Relaxed structures from a DFT study of these cases:
- C on Si's site with added H near the interface of nitrided SiO2 on 4H-SiC(11-20)
- C on Si's site near the interface of nitrided SiO2 on 4H-SiC(11-20)

They can include metastable forms and reference structures, such as a clean host or a free molecule. Learned potentials proposed many of the starting structures, and made any amorphous part.

A periodic cell (C69H5N12O60Si106, net moment 1 μB), relaxed in HSE06:
252
Lattice="10.6618 0 0 0 10.0772 0 0.2082 1.0451 27.3764" pbc="T T T"
Si 2.629 0.173 0.616
C 2.719 2.137 0.582
Si 8.008 0.414 0.742
Si 0.946 2.89 0.658
Si 9.947 5.394 0.699
Si 6.197 7.824 0.733
C 6.298 9.698 0.719
Si 6.259 2.862 0.808
Si 4.586 5.292 0.802
Si 0.934 7.848 0.792
N 7.843 2.16 0.935
N 6.206 4.612 0.924
N 0.869 4.651 0.874
N 4.626 7.043 0.928
N 10.01 7.142 0.923
N 1.001 9.611 0.871
C 0.034 2.136 2.148
C 8.928 4.677 2.14
C 3.614 9.667 2.141
Si 0.07 0.247 2.186
Si 5.37 0.272 2.215
Si 3.575 2.752 2.218
Si 8.905 2.786 2.195
C 3.575 4.65 2.238
Si 1.812 5.281 2.221
Si 7.159 5.293 2.22
C 1.872 7.162 2.238
C 7.203 7.18 2.173
Si 3.644 7.76 2.224
Si 8.977 7.807 2.2
C 8.958 9.71 2.168
C 5.339 2.154 2.265
Si 2.712 0.229 3.719
Si 8.063 0.259 3.745
C 2.685 2.128 3.739
Si 0.91 2.762 3.735
Si 9.815 5.294 3.74
Si 6.293 7.809 3.748
C 6.281 9.701 3.74
C 8.056 2.161 3.766
Si 6.265 2.778 3.778
C 0.927 4.655 3.762
C 6.279 4.672 3.777
Si 4.489 5.285 3.775
C 4.513 7.185 3.779
C 9.825 7.195 3.767
Si 0.951 7.804 3.767
C 0.932 9.697 3.752
Si 0.051 0.252 5.291
Si 5.387 0.252 5.278
C 0.041 2.145 5.285
C 5.373 2.147 5.3
Si 3.592 2.763 5.283
Si 8.931 2.774 5.301
C 3.597 4.653 5.299
C 8.932 4.663 5.287
Si 1.82 5.285 5.295
Si 7.158 5.297 5.307
C 1.834 7.182 5.298
C 7.168 7.19 5.293
Si 3.612 7.809 5.296
Si 8.941 7.812 5.301
C 3.607 9.699 5.269
C 8.938 9.701 5.287
C 2.708 2.147 6.824
C 8.04 2.15 6.838
Si 0.933 2.77 6.822
Si 6.264 2.778 6.832
C 0.934 4.658 6.83
C 6.268 4.667 6.842
Si 4.489 5.292 6.831
Si 9.823 5.293 6.828
C 4.492 7.188 6.83
C 9.825 7.187 6.837
Si 0.938 7.81 6.827
Si 6.269 7.814 6.827
C 0.938 9.699 6.83
C 6.269 9.702 6.814
Si 2.712 10.332 6.813
Si 8.046 10.333 6.825
Si 5.379 10.342 8.341
C 10.707 2.146 8.361
C 5.375 2.161 8.361
Si 3.597 2.777 8.364
Si 8.932 2.771 8.374
C 3.6 4.664 8.362
C 8.934 4.659 8.368
Si 1.821 5.292 8.362
Si 7.162 5.299 8.377
C 1.817 7.187 8.358
C 7.161 7.19 8.365
Si 3.596 7.817 8.356
Si 8.931 7.81 8.371
C 3.6 9.708 8.351
C 8.937 9.699 8.363
Si 10.71 10.33 8.371
C 8.04 2.147 9.913
C 2.707 2.156 9.909
Si 0.926 2.768 9.902
Si 6.269 2.789 9.894
C 0.934 4.656 9.897
C 6.28 4.686 9.922
Si 4.501 5.303 9.886
Si 9.813 5.284 9.913
C 4.499 7.196 9.875
C 9.789 7.178 9.923
Si 0.925 7.806 9.894
Si 6.262 7.83 9.893
C 0.935 9.697 9.918
C 6.273 9.71 9.858
Si 2.709 10.337 9.894
Si 8.05 10.329 9.9
C 10.699 2.136 11.438
C 5.387 2.162 11.414
Si 3.602 2.786 11.447
C 3.644 4.685 11.43
Si 1.85 5.279 11.416
C 1.851 7.183 11.387
Si 3.631 7.828 11.403
C 3.602 9.719 11.424
C 8.943 9.691 11.441
Si 5.388 10.335 11.376
Si 8.908 2.743 11.47
C 8.912 4.659 11.46
Si 7.131 5.336 11.492
C 7.045 7.286 11.549
Si 8.915 7.813 11.48
Si 10.715 10.311 11.475
C 6.048 7.995 12.518
C 4.719 7.284 12.903
Si 1.027 7.778 12.95
C 6.261 9.52 12.858
C 8.011 2.071 13.046
C 2.68 2.15 13.02
Si 0.905 2.719 12.996
Si 6.268 2.757 12.972
C 0.961 4.622 12.958
Si 4.562 5.334 12.967
Si 9.869 5.272 12.958
C 9.905 7.157 12.966
Si 8.057 10.212 13.008
Si 2.712 10.343 12.977
C 6.312 4.655 13.053
C 0.964 9.668 13.065
N 2.133 7.072 14.147
N 5.245 2.074 14.215
N 10.597 1.981 14.302
N 3.571 4.628 14.268
Si 5.354 10.381 14.304
Si 3.687 2.864 14.432
Si 1.962 5.35 14.365
Si 3.686 7.832 14.393
N 9.04 9.539 14.356
C 3.651 9.68 14.444
Si 9.02 2.726 14.528
Si 7.309 5.302 14.545
Si 9.061 7.777 14.507
C 9.069 4.628 14.556
N 7.522 7.013 14.641
Si 10.62 10.315 14.552
H 6.715 7.582 14.838
H 3.157 10.017 15.363
O 6.358 10.023 15.52
O 1.039 5.094 15.7
O 9.943 7.098 15.729
H 8.455 2.235 15.803
O 6.467 4.766 15.823
O 4.299 7.336 15.822
Si 10.111 5.469 15.903
O 3.171 2.536 15.956
O 0.472 9.904 16.073
O 4.155 4.673 17.135
Si 6.413 10.007 17.111
Si 5.744 5.003 17.229
Si 3.339 3.304 17.387
O 9.626 5.039 17.385
Si 4.678 7.581 17.374
O 5.173 9.102 17.599
O 7.791 9.349 17.57
O 6.412 1.421 17.677
O 5.87 6.537 17.707
Si 0.555 9.952 17.707
O 0.416 1.414 18.142
O 1.91 3.541 18.069
O 6.388 3.984 18.295
O 1.971 9.409 18.266
O 3.447 7.323 18.385
O 4.22 2.459 18.461
O 10.09 9.128 18.543
Si 5.823 2.524 18.679
Si 0.961 2.639 19.017
Si 9.912 5 18.972
Si 8.542 9.267 18.991
O 0.477 6.001 19.32
Si 2.778 8.467 19.311
O 10.332 3.512 19.432
O 7.912 8 19.764
O 8.648 5.482 19.87
O 8.276 10.558 19.94
O 3.986 9.242 20.05
O 6.286 2.245 20.179
O 1.818 2.164 20.295
O 1.83 7.859 20.474
Si 0.688 6.759 20.735
Si 8.457 6.847 20.742
Si 7.21 1.17 20.952
O 9.925 7.383 21.203
Si 4.576 9.742 21.463
O 6.159 10.114 21.465
O 3.748 1 21.797
Si 2.368 1.816 21.756
O 1.046 5.699 21.909
O 7.489 6.611 22.006
O 8.046 1.967 22.089
O 1.193 0.966 22.489
O 4.311 8.574 22.546
O 2.701 3.131 22.644
O 9.683 4.112 22.648
O 7.008 4.22 22.924
Si 8.324 3.271 23.02
Si 0.188 5.142 23.168
Si 6.858 5.798 23.274
O 5.325 6.31 23.545
Si 4.944 7.878 23.852
O 10.203 6.351 23.995
O 6.392 8.526 24.084
Si 1.033 10.841 24.084
Si 2.341 3.377 24.201
O 1.216 4.515 24.23
O 8.571 2.772 24.546
O 1.905 9.58 24.544
O 10.146 10.732 24.456
O 7.71 5.98 24.649
O 1.673 2.049 24.829
O 7.571 10.512 25.023
O 3.607 3.752 25.112
Si 9.109 6.653 25.122
O 4.002 8.22 25.139
O 8.889 8.25 25.057
Si 8.893 1.335 25.198
Si 7.437 8.927 25.217
Si 2.849 9.169 25.787
Si 4.043 4.001 26.643
O 9.537 6.132 26.594
O 6.919 8.409 26.648
O 3.386 10.488 26.633
O 9.152 1.346 26.786
H 0.417 3.628 26.797
O 1.886 8.374 26.816
O 5.592 3.483 26.857
O 4.113 5.626 26.871
H 5.967 11.086 27.205

A periodic cell (C69H5N12O60Si106, charge -1), relaxed in HSE06:
252
Lattice="10.6618 0 0 0 10.0772 0 0.2082 1.0451 27.3764" pbc="T T T"
Si 2.624 0.175 0.615
C 2.713 2.14 0.58
Si 8.002 0.418 0.741
Si 0.939 2.894 0.658
Si 9.94 5.397 0.7
Si 6.192 7.827 0.733
C 6.291 9.702 0.716
Si 6.252 2.866 0.809
Si 4.58 5.295 0.803
Si 0.929 7.851 0.79
N 7.836 2.164 0.931
N 6.2 4.616 0.921
N 0.864 4.654 0.871
N 4.62 7.047 0.923
N 10.004 7.145 0.918
N 0.995 9.613 0.865
C 0.027 2.139 2.145
C 8.922 4.68 2.138
C 3.607 9.67 2.137
Si 0.065 0.25 2.185
Si 5.364 0.275 2.215
Si 3.568 2.756 2.219
Si 8.898 2.789 2.196
C 3.569 4.653 2.235
Si 1.805 5.285 2.222
Si 7.152 5.297 2.221
C 1.866 7.165 2.234
C 7.197 7.183 2.17
Si 3.638 7.763 2.223
Si 8.971 7.81 2.199
C 8.951 9.713 2.165
C 5.332 2.158 2.263
Si 2.705 0.233 3.72
Si 8.056 0.262 3.746
C 2.677 2.131 3.735
Si 0.903 2.765 3.736
Si 9.808 5.297 3.743
Si 6.287 7.813 3.749
C 0.924 9.701 3.748
C 6.273 9.705 3.736
C 8.049 2.165 3.762
Si 6.257 2.782 3.78
C 0.92 4.658 3.759
C 6.272 4.676 3.774
Si 4.482 5.289 3.777
C 4.506 7.189 3.774
C 9.818 7.198 3.763
Si 0.944 7.808 3.767
Si 0.043 0.255 5.292
Si 5.379 0.256 5.279
C 10.695 2.149 5.28
C 5.366 2.152 5.296
Si 3.584 2.767 5.285
Si 8.923 2.777 5.304
C 3.59 4.657 5.296
C 8.925 4.667 5.284
Si 1.812 5.289 5.298
Si 7.151 5.301 5.309
C 1.826 7.186 5.293
C 7.16 7.194 5.288
Si 3.604 7.814 5.296
Si 8.934 7.816 5.303
C 3.599 9.703 5.264
C 8.93 9.705 5.283
Si 2.703 0.259 6.814
C 2.7 2.152 6.819
C 8.032 2.155 6.834
Si 0.924 2.774 6.825
Si 6.256 2.783 6.835
C 0.926 4.662 6.826
C 6.261 4.672 6.838
Si 4.482 5.297 6.834
Si 9.815 5.297 6.833
C 4.484 7.192 6.823
C 9.816 7.191 6.832
Si 0.929 7.814 6.828
Si 6.261 7.818 6.829
C 0.929 9.703 6.825
C 6.26 9.707 6.808
Si 8.037 10.337 6.829
C 3.59 9.713 8.344
Si 5.369 10.347 8.343
C 10.698 2.149 8.356
C 5.366 2.166 8.356
Si 3.589 2.783 8.367
Si 8.923 2.774 8.38
C 3.592 4.67 8.358
C 8.926 4.663 8.365
Si 1.813 5.296 8.366
Si 7.154 5.305 8.382
C 1.808 7.191 8.351
C 7.152 7.195 8.359
Si 3.588 7.821 8.356
Si 8.923 7.813 8.376
C 8.927 9.703 8.36
Si 10.7 10.333 8.374
C 6.261 9.716 9.849
C 8.032 2.15 9.911
C 2.698 2.161 9.902
Si 0.917 2.771 9.905
Si 6.261 2.798 9.898
C 0.926 4.659 9.893
C 6.274 4.692 9.919
Si 4.496 5.309 9.891
Si 9.803 5.287 9.921
C 4.488 7.203 9.864
C 9.78 7.182 9.917
Si 0.912 7.807 9.894
Si 6.257 7.832 9.896
C 0.924 9.699 9.911
Si 2.698 10.342 9.894
Si 8.039 10.331 9.909
C 10.691 2.136 11.432
C 5.382 2.176 11.411
Si 3.598 2.792 11.447
C 3.638 4.688 11.425
Si 1.844 5.281 11.419
C 1.835 7.184 11.377
Si 3.608 7.829 11.399
C 3.592 9.725 11.411
C 8.932 9.692 11.442
Si 5.38 10.352 11.376
Si 8.899 2.746 11.479
C 8.905 4.659 11.459
Si 7.127 5.349 11.505
C 7.035 7.29 11.519
Si 8.901 7.808 11.492
Si 10.703 10.309 11.478
C 6.114 7.944 12.698
C 6.237 9.57 12.838
C 4.656 7.289 12.875
Si 1.002 7.77 12.949
C 2.673 2.149 13.01
C 8.009 2.077 13.049
Si 0.899 2.716 12.996
Si 6.268 2.783 12.982
C 0.956 4.62 12.951
Si 4.563 5.347 12.972
Si 9.859 5.271 12.971
C 9.888 7.155 12.967
Si 8.045 10.213 13.025
Si 2.706 10.34 12.974
C 6.317 4.68 13.067
C 0.96 9.66 13.055
H 6.614 7.611 13.609
N 2.108 7.07 14.141
N 5.229 2.092 14.204
N 10.603 1.959 14.293
N 3.564 4.63 14.261
Si 5.351 10.4 14.295
Si 3.679 2.871 14.421
Si 1.957 5.348 14.361
Si 3.666 7.825 14.386
N 9.034 9.526 14.356
C 3.65 9.68 14.443
Si 9.034 2.718 14.533
Si 10.605 10.294 14.541
C 9.101 4.591 14.563
Si 7.35 5.344 14.604
Si 9.013 7.727 14.56
N 7.563 6.97 14.808
H 3.148 10.021 15.355
O 6.365 10.104 15.515
O 1.064 5.059 15.706
O 10.05 7.1 15.718
H 8.473 2.206 15.801
O 6.499 4.65 15.826
O 4.227 7.31 15.827
O 3.157 2.528 15.945
Si 10.134 5.468 15.888
O 0.474 9.899 16.07
O 4.172 4.648 17.127
Si 6.433 9.992 17.091
Si 5.77 4.963 17.205
Si 4.702 7.547 17.343
Si 3.344 3.292 17.372
O 9.646 5.04 17.382
O 5.205 9.065 17.572
O 7.821 9.352 17.555
O 6.421 1.382 17.731
O 5.885 6.499 17.677
Si 0.567 9.938 17.694
O 0.441 1.398 18.149
O 1.922 3.54 18.073
O 6.379 3.966 18.321
O 1.984 9.383 18.251
O 3.495 7.307 18.402
O 4.213 2.434 18.451
O 10.108 9.129 18.56
Si 5.814 2.505 18.686
Si 0.973 2.634 19.009
Si 9.928 4.996 18.959
Si 8.553 9.27 18.978
O 0.496 5.991 19.323
Si 2.804 8.455 19.293
O 10.344 3.506 19.431
O 7.925 8.003 19.762
O 8.67 5.479 19.872
O 8.276 10.554 19.942
O 3.991 9.259 20.043
O 6.26 2.237 20.202
O 1.826 2.165 20.298
O 1.855 7.852 20.469
Si 0.707 6.76 20.727
Si 8.476 6.848 20.729
Si 7.206 1.165 20.946
O 9.943 7.383 21.2
Si 4.579 9.743 21.458
O 6.165 10.106 21.479
O 3.749 0.995 21.815
Si 2.373 1.815 21.754
O 1.059 5.706 21.914
O 7.508 6.614 22.001
O 8.049 1.966 22.086
O 1.193 0.971 22.491
O 4.309 8.57 22.539
O 2.704 3.13 22.647
O 9.687 4.115 22.647
O 7.013 4.223 22.918
Si 8.327 3.271 23.01
Si 0.192 5.147 23.163
Si 6.867 5.803 23.261
O 5.332 6.312 23.536
Si 4.943 7.878 23.844
O 10.206 6.353 23.996
O 6.389 8.529 24.085
Si 1.033 10.844 24.083
Si 2.339 3.378 24.2
O 1.214 4.514 24.23
O 8.571 2.774 24.539
O 1.903 9.581 24.542
O 10.147 10.734 24.459
O 7.711 5.983 24.643
O 1.672 2.05 24.833
O 7.57 10.514 25.019
O 3.604 3.756 25.112
Si 9.109 6.655 25.119
O 3.999 8.219 25.133
O 8.887 8.252 25.055
Si 8.891 1.339 25.195
Si 7.435 8.93 25.215
Si 2.848 9.169 25.785
Si 4.037 4.004 26.644
O 9.533 6.135 26.592
O 6.917 8.415 26.647
O 3.383 10.489 26.63
O 9.145 1.352 26.783
H 0.413 3.632 26.795
O 1.882 8.376 26.812
O 5.587 3.487 26.855
O 4.108 5.63 26.868
H 5.961 11.09 27.202
